## gas-phase dissociation GaH2(SMe)⁻ → GaH2 + SMe⁻
ωB97M-V//ωB97X-D3(BJ) results
remark: not checked against measurements
0 K dissociation energy: 2.08 eV

## anion fragmentation (CuF(NH<sub>2</sub>)⁻ → CuF + NH<sub>2</sub>⁻, gas phase)
ωB97M-V//ωB97X-D3(BJ) results
remark: not checked against measurements; the double hybrid and the other functionals disagree
0 K dissociation energy: 4.28 eV